Simulation summary

| Formula | Symmetry | Method | Formation energy [eV per atom] | measured |
|---|---|---|---|---|
| tetragonal Be2GeSiN4 | I-4, No. 82 | r²SCAN | -1.06 | - |
| rhombohedral Cs4KLiGa2F12 | R-3m, No. 166 | r²SCAN | -3.09 | - |
| tetragonal Ni14GaSn intermetallic | P4/mmm, No. 123 | r²SCAN | -0.06 | - |
| Tl4GeS4 | Cc | r2SCAN+rVV10 | -0.50 | - |
| tetragonal Tm2Ni2Sn intermetallic | P4/mbm, No. 127 | r²SCAN | -0.63 | - |
| monoclinic CaLaGa3OS6 | P21, No. 4 | r2SCAN+rVV10 | -1.69 | - |
| monoclinic rubidium bismuth selenide RbBi4Se7 | C2/m, No. 12 | r2SCAN+rVV10 | -0.56 | - |
| FeB-type HfB | Pnma, No. 62 | r²SCAN | -0.79 | HfB (phase not stated): formation enthalpy = -47 kcal/mol, or -1.02 eV/atom (298 K) |
| cubic MgBi2 intermetallic | Fd-3m, No. 227 | r2SCAN+rVV10 | 0.34 | - |
| hexagonal CaHgSn intermetallic | P63mc, No. 186 | r²SCAN | -0.60 | - |
| cubic Y4RuIn3 intermetallic | Im-3m, No. 229 | r²SCAN | -0.50 | - |
| elpasolite K2NaCuF6 | - | r2SCAN+U | -2.58 | - |
| trigonal rubidium dysprosium vanadium oxide Rb3DyV2O8 | P-3m1, No. 164 | r²SCAN | -2.80 | - |
| Mn3Ni7Ge2 | I4/mmm | r²SCAN | -0.24 | - |
| tetragonal Tb2CoGa8 intermetallic | P4/mmm, No. 123 | GGA-PBEsol | -0.54 | - |
| hexagonal AgCd7 intermetallic | P-6m2, No. 187 | GGA-PBEsol | -0.03 | - |
| rhombohedral ThZnAsN | R-3m, No. 166 | r²SCAN | -1.32 | - |
| BaAlBO4 | P21/c | r²SCAN | -3.01 | - |
| SrIrAs | P213 | r2SCAN+rVV10 | -0.88 | - |
| orthorhombic lithium magnesium vanadium oxide LiMgVO4 | Cmcm, No. 63 | r2SCAN+rVV10 | -2.77 | - |
| MnFe7 | Pmmm | r²SCAN | 0.07 | - |
| Ag3GeS4 | I-42m | r²SCAN | -0.23 | - |
| BaCdF4 | Cmc21 | r2SCAN+rVV10 | -3.34 | - |
| SrZnSnSe4 | Fdd2 | r2SCAN+rVV10 | -1.10 | - |
| monoclinic silver mercury sulfide AgHgS | C2/m, No. 12 | HSE | -0.17 | - |
| ScGaO3 | R-3 | r²SCAN | -2.92 | - |
| tetragonal strontium manganese ruthenium oxide Sr10MnRu4O20 | I4/m, No. 87 | r²SCAN | -2.44 | - |
| orthorhombic MgSiAsP | I212121, No. 24 | r²SCAN | -0.47 | - |
| orthorhombic titanium tin oxide TiSn7O16 | Immm, No. 71 | HSE | -1.86 | - |
| Nd11Rh4Cd9 | Cmmm | r²SCAN | -0.54 | - |
| trigonal thallium lead selenide TlPb2Se3 | P-3m1, No. 164 | r2SCAN+rVV10 | -0.53 | - |
| monoclinic iridium silicide Ir3Si5 | P21/c, No. 14 | r²SCAN | -0.67 | - |